Calculated properties

Calculations on an In atom (with a share of the trapped electrons; neighbours O at 2.16, 2.18, 2.25, 2.39 and 2.46 Å; nearest metal In at 2.81 Å; 3.01 Å from the defect) at interstitial H (charge -1; as a hydroxyl; nearest metals Ga at 2.4 Å, In at 2.5 Å, In at 2.6 Å, In at 2.6 Å and In at 2.9 Å) in amorphous oxide of In and Ga in the atomic ratio 2:1 with HSE06 on r2SCAN geometries (remark: such values missed their lab check, which had only other elements; a learned potential made the glass; it may ionize in a larger cell; metals trap two of the electrons, and in HSE06 such forms are almost never as stable as charge +1) yield a ¹¹⁵In NQCC (C_Q) of -231 MHz and a η (EFG) of 0.71.
With r2SCAN, we obtain for an In atom (bonded to 6 O; 3.88 Å from the defect) at an O vacancy (charge +2; the missing O was bonded to 1 In and 2 Ga; nearest metals In at 2.3 Å, Ga at 2.3 Å, Ga at 2.4 Å, In at 2.9 Å and In at 3.4 Å) in amorphous multicomponent oxide with In, Ga and Zn cations in a mole ratio of 3:2:1 (remark: such values missed their lab check, which had only other elements; a learned potential made the glass; includes a lasting rearrangement of the glass) a ¹¹⁵In NQCC (C_Q) of 178 MHz and a η (EFG) of 0.58.
With HSE06 on r2SCAN geometries, we obtain for an In atom (bonded to 6 O; 3.64 Å from the defect) at an O vacancy holding one H (charge +1; as H on metal; the missing O was bonded to 2 In and 2 Zn; nearest metals Zn at 1.9 Å, In at 2.1 Å, In at 2.2 Å, Zn at 2.3 Å and Zn at 3.0 Å) in amorphous oxide of In and Zn in the atomic ratio 1:1 (remark: such values missed their lab check, which had only other elements; a learned potential made the glass) a ¹¹⁵In NQCC (C_Q) of 152 MHz.
With LAK on r2SCAN geometries, we obtain for an In atom (bonded to 4 O; to 5 O without the defect; 2.52 Å from the defect) at an O vacancy holding one H (charge -1; as H on metal; the missing O was bonded to 4 In; nearest metals In at 2.0 Å, In at 2.5 Å, In at 2.5 Å, Ga at 2.7 Å and In at 3.2 Å) in amorphous In-Ga-Zn oxide (In:Ga:Zn = 10:1:1) (remark: such values missed their lab check, which had only other elements; a learned potential made the glass; it may ionize in a larger cell; metals trap two of the electrons, and in HSE06 such forms are almost never as stable as charge +1; includes a lasting rearrangement of the glass; the sign means little, as η is near 1) a ¹¹⁵In NQCC (C_Q) of 234 MHz.
Calculations on an In atom (with a share of the trapped electrons; neighbours O at 2.16, 2.24, 2.28, 2.31 and 2.34 Å; nearest metal In at 3.15 Å; 1.87 Å from the defect) at an O vacancy (charge 0; the missing O was bonded to 4 In; nearest metals In at 1.8 Å, In at 1.9 Å, In at 1.9 Å, In at 3.6 Å and In at 3.7 Å) in amorphous multicomponent oxide with In, Ga and Zn cations in a mole ratio of 5:1:3 with LAK on r2SCAN geometries (remark: such values missed their lab check, which had only other elements; a learned potential made the glass) yield a ¹¹⁵In NQCC (C_Q) of 124 MHz and a η (EFG) of 0.75.
With r2SCAN, we obtain for an In atom (bonded to 6 O; 2.58 Å from the defect) at interstitial H (charge +1; as a hydroxyl; nearest metals In at 2.6 Å, In at 2.6 Å, In at 2.6 Å, Ga at 2.7 Å and In at 2.8 Å) in amorphous multicomponent oxide with In, Ga and Zn cations in a mole ratio of 3:1:1 (remark: such values missed their lab check, which had only other elements; a learned potential made the glass; includes a lasting rearrangement of the glass) a ¹¹⁵In NQCC (C_Q) of 162 MHz and a η (EFG) of 0.85.